1. orthorhombic GaO2H(100)/monoclinic Ga2O3(100), fit 2: r2SCAN+rVV10 work per unit area to separate the interface into two free surfaces 0.722 J/m², closest atomic contact across the interface 1.95 Å, interface dipole -0.0750 eV
2. A15 W(100)/tetragonal Zr3GeO8(001): r2SCAN+rVV10 (remark: this method failed a lab check: work of separation) work per unit area to separate the interface into two free surfaces 2.88 J/m²
3. orthorhombic Bi2O2S(021)/cubic Ge(111), fit 2: r2SCAN+rVV10 work per unit area to separate the interface into two free surfaces 1.02 J/m², closest atomic contact across the interface 1.82 Å, interface dipole -1.43 eV
4. Sc3Ga4 [Immm], (112) surface: DFT-PBEsol work function 3.88 eV